According to r²SCAN, an O atom (neighbours Zn at 1.90 Å (which has 4 O), In at 2.02 Å (4 O), In at 2.18 Å (6 O); 2.43 Å from the defect) at interstitial H (charge 0; as H on metal; nearest metals Zn at 1.8 Å, In at 2.4 Å, Zn at 2.6 Å, In at 2.7 Å and Zn at 2.8 Å) in a-InGaZnO4 (low density, 5.24 g/cc) (remark: a learned potential made the glass; the structure isn't a minimum in HSE06; this form is never the stable one in HSE06) has an isotropic hyperfine interaction constant of the ¹⁷O nucleus of -23.3 MHz, an oxygen-17 principal hyperfine parameter A of smallest magnitude of 5.4 MHz, a principal ¹⁷O hyperfine coupling constant of intermediate magnitude of 5.7 MHz and a ¹⁷O hyperfine principal value (largest in magnitude) of -81.2 MHz.
At the PBEsol ΔSCF on r²SCAN+rVV10 geometries level, a C atom (in a molecule with no bond to the surface; bonded to 3 H and Si; one of 3 alike) of intact adsorbed SiMe3(OMe) on amorphous SiO2 with 4.1 OH per nm² (coverage 0.69 per nm²) (remark: its lab check passed, but had no case like this; one small patch, and a learned potential made the glass; the surface is metastable, as it has a lower form) shows a C 1s core-electron binding energy (CEBE) from the adsorbate-free substrate's vacuum level on a scale anchored to one measured line of 289.43 eV.